First-principles data

We ran RPBE//r2SCAN+rVV10 on an inhibitor layer of octylphosphonic acid (bound by OctPO3H2 → PC8H18O3* + ½ H2) on clean Mo(110) (1.54 nm² of surface per supercell) (remark: r2SCAN+rVV10 missed its lab check on layers' densities and losses) and found that its saturation uptake per unit area, until sites run out or further molecules gain over 2.0 eV less than the first is 4.6 molecules per nm².
When interstitial F in non-crystalline In-Zn oxide of metal ratio In:Zn = 1:5 (fluoride site at q = -1, F–Zn bond lengths 1.99, 2.01 and 2.17 Å, EF at the CBM, referenced to ½F2) is calculated with HSE06 (relaxed in HSE06) (remark: a learned potential made the glass; not checked against measurements; one site in one model; includes a lasting rearrangement of the glass), the defect formation energy, q = -1 is -3.45 eV.
We ran r2SCAN+rVV10 on a (111)-stacked superlattice of perovskite-structured SrTiO3 and LaScO3 (bilayer period of 3 + 1 cation planes, mechanically free, symmetry P1) (remark: not checked against measurements; its symmetry isn't settled) and found that its mean bond distance around Sr is 2.721 Å, its d_min of Sr bonds is 2.504 Å, its effective coordination number of Sr is 10.4, its maximum displacement of strontium atoms from their ideal sites is 0.10 Å, its mean bond distance around La is 2.611 Å and its d_min of La bonds is 2.419 Å.
When the gas-phase dissociation OsMe3⁻ → OsMe2⁻ + CH3 is calculated with ωB97M-V//ωB97X-D3(BJ) (remark: not checked against measurements), the ΔE of dissociation at 0 K is 2.17 eV.
When the reaction RhCl(CO)* → RhCl* + CO* on Al/Rh-terminated RhAl(110) is calculated with optB88-vdW//rev-vdW-DF2 (remark: this method puts whole depositions too far uphill), the reaction energy with each species adsorbed separately is 0.56 eV.
We ran r2SCAN-D4//ωB97X-D3(BJ) on gaseous Ru(CO)⁺ (quartet, cation of: carbonylruthenium) (remark: the doublet is spin-contaminated, so the true gap may differ much) and found that its electronic spin-state splitting E_doublet − E_quartet is 0.47 eV.
When an In atom (bonded to 5 O at 2.02 to 2.31 Å) in amorphous indium gallium zinc oxide with an atomic ratio of In:Ga:Zn = 3:1:2 (defect-free quenched configuration #3) is calculated with HSE06 on r2SCAN geometries (remark: such values missed their lab check, which had only other elements; a learned potential made the glass), the QCC C_Q for In-115 is -138 MHz.
When an O vacancy near the interface of amorphous HfO2 on amorphous InGa3Zn2O8 (0.7 Å into the amorphous InGa3Zn2O8 from interface 1) is calculated with TASK (remark: one site in one model; the glass itself may hold the carrier; a nearby site is lower; a lower state of another sort isn't counted; a lower structure may be missing; the same calculation in HSE06 missed its lab check), the +2/0 trap level above the valence band edge of amorphous InGa3Zn2O8 is 2.46 eV.
When a Cl atom (bonded to Si of the surface) of reacted Si(nPr)Cl3 (split into C3H7Cl2Si (on O) and Cl (on Si)) on dehydrated amorphous SiO2 with strained, exposed Si sites and 1.4 free OH/nm² (0.69 nm⁻² coverage) is calculated with r2SCAN+rVV10 (remark: one small patch, and a learned potential made the glass; the surface is metastable, as it has a lower form; other products may be lower), the Cl–Si bond length to the surface is 2.04 Å and the vertical offset Δz from the highest non-H atom of the pre-adsorption surface is 0.3 Å.
When gaseous AlMe2(NC4H8) (NC4H8: pyrrolidino) is calculated with PBE0-D3(BJ), the d(Al-C), centre to ligand is 1.955 Å, the d(Al-N), centre to ligand is 1.777 Å, the intrinsic atomic orbital (IAO) charge of the central Al atom is 1.14 e and the Bader partial charge on the Al centre is 2.33 e.
When tricarbonyl(trimethylenemethane)ruthenium adsorbed on a full inhibitor layer of trimethoxy(propyl)silane (bound by Si(nPr)(OMe)3 + H* → SiC5H13O2* + CH4O; 1.6 per nm²) on amorphous Ta2O5 film surface with an areal OH density of 4.7/nm² (1.27 nm² of surface per supercell) is calculated with transition-state theory on optB88-vdW//r2SCAN+rVV10 (remark: not checked against measurements; one patch of a glass that a learned potential made; the slab has a lower form; with estimated vibrations), the Arrhenius desorption activation energy of the intact molecule at 250 °C is 0.77 eV, the base-10 logarithm of the rate constant for desorption of the intact molecule in s⁻¹ at 150 °C is 8.3, the base-10 logarithm of the rate constant for desorption of the intact molecule in s⁻¹ at 250 °C is 10.1 and the base-10 logarithm of the rate constant for desorption of the intact molecule in s⁻¹ at 350 °C is 11.3.
We ran PBEsol on randomly placed P atoms on Si sites in tetragonal MoSi2 [I4/mmm, #139] (9% of Si sites, equivalent to 5.8 per 100 total lattice sites) and found that its smallest nearest-neighbour separation between phosphorus atoms is 2.64 Å, its minimum interatomic distance r_min for P-Mo pairs is 2.52 Å, its minimum interatomic distance r_min for P-Si pairs is 2.57 Å, its smallest nearest-neighbour separation between molybdenum atoms is 3.10 Å, its minimum interatomic distance r_min for Mo-Si pairs is 2.56 Å and its smallest nearest-neighbour separation between silicon atoms is 2.56 Å.
When atomic H adsorbed on hydroxylated monoclinic ZrO2(-111), with 2.3 terminal OH, 2.3 bridging OH and 2.3 H2O per nm² (adsorbate density 0.75 nm^-2) is calculated with r2SCAN+rVV10, the d_min(H_ads-O_surf) is 0.97 Å.
We ran HSE06 on interstitial H near the interface of nitrided SiO2 on 4H-SiC(11-20) (1.5 Å into the 4H-SiC from interface 2, bonded to 1 N at charge +1, bonded to 2 Si at charge -1) (remark: one site in one model) and found that its net spin magnetic moment in charge state 0 is 1 μ_B, its shortest bond length of the H atom, to C, charge state 0 is 1.07 Å, its Q(H) from IAO analysis, charge state 0 is 0.18 e and its Hirshfeld spin on the main spin-bearing atom, Si, q = 0 is 0.59 μ_B.
When the reactant complex of the gas-phase ligand exchange Ti(N(CH3)2)4 + Al(CH3)3 → Ti(N(CH3)2)3(CH3) + Al(N(CH3)2)(CH3)2 (singlet) is calculated with PW6B95-D3(BJ)//ωB97X-D3(BJ) (remark: not checked against measurements), the enthalpy at 298 K with respect to the infinitely separated reactants is -104.2 kJ mol⁻¹.
We ran rev-vdW-DF2 on C2H2* → 2 CH* on N-precovered Rh(111) (4.0 N/nm²) (slab area 1.01 × 10⁻¹⁴ cm² per cell) (remark: this method missed its lab check on clean surfaces' barriers; the saddle has no imaginary mode on a rigid slab; DFT didn't follow the whole path; the clean surface's value is doubtful) and found that its ETS(covered) − ETS(clean), both relative to the gas phase is 0.26 eV.